First-principles data

| crystal | space group | system | method | remark | result |
|---|---|---|---|---|---|
| Mo3S5Te | - | point defect Se_{S} (site 3 of 5) in a sheet, 1 in 15 | LDA | doubtful | electron affinity 3.94 eV |
| Zn7S6Te | R3m | neutral S vacancy (site 6 of 6), 42-atom cell, from the pure elements | HSE06 | - | defect formation enthalpy ΔHf 3.78 eV |
| InCr4CoSe8 | F-43m | point defect Co_{Cr}^0, 28-atom cell | PBEsol | - | average outward movement of the atoms coordinating the defect site -0.083 Å; maximum displacement of a host atom from its unrelaxed position 0.100 Å |
| (110) Ba5Zn4Ga surface | P4/mmm | 8.5 Å film | r2SCAN | doubtful | DOS near EF (about ±0.2 eV) 0.857 states/eV per atom |
| MgZnGa6 | P4/mmm | point defect V_{Mg}^0, 32-atom cell | LDA+SOC | - | DOS near EF (about ±0.4 eV) 0.371 states/eV per atom |
| Sc4Ir2In | R-3m | neutral In vacancy, 49-atom cell | LDA | - | DOS near EF (about ±0.4 eV) 0.688 states/eV per atom |
| Fe5Co2 | R-3m | - | vdW-DF2 | doubtful: it includes the strain energy of another functional's geometry | formation enthalpy 0.04 eV atom⁻¹ |
| (100) YScAg4 surface | Cmmm | 10.2 Å film | HISS | - | electron work function 3.81 eV |
| Ba3InSb2O9 | P-3m1 | - | LDA | - | DOS near EF (about ±0.4 eV) 0.057 states/eV per atom |
| Nb5Au2 | I4/mmm | neutral O interstitial, 35-atom cell | PBEsol | - | DOS near EF (about ±0.4 eV) 0.819 states/eV per atom |
| D019 Ni3In | - | point defect Mg_{Ni}, 1 in 18 | PBEsol | - | lattice parameter a 5.305 Å; c lattice constant 4.200 Å; mean dopant-site bond length (CN = 12) 2.657 Å; relative change in volume per atom 1.971 % |
| CoNiZnGe | F-43m | point defect Ge_{Co}^0, 32-atom cell | r2SCAN | doubtful | net spin magnetisation per cell 9.666 μB |
| (101) Nb4WSi3 surface | I4/mcm | 9.0 Å film | r2SCAN | - | mean nearest-neighbour distance 2.580 Å; slab thickness between the outermost nuclei 7.654 Å; closest atom–atom distance 2.524 Å |
| Sc3Ru2Pt | P-3m1 | point defect Ni_{Pt}, 1 in 6 | PBEsol | - | DOS near EF (about ±0.4 eV) 0.433 states/eV per atom |
| Ta6Nb | - | film, in (100) orientation,, about 10 Å thick ({210} on the underlying cubic axes), with V for the outermost Ta | HSE06 | - | DOS near EF (about ±0.2 eV) 0.921 states/eV per atom |
| Ga5AlN5As | P3m1 | neutral Ga vacancy (site 2 of 5), 48-atom cell | LDA | doubtful | net spin magnetisation per cell 0.049 μB; highest spin magnetic moment among all atomic sites 0.005 μB |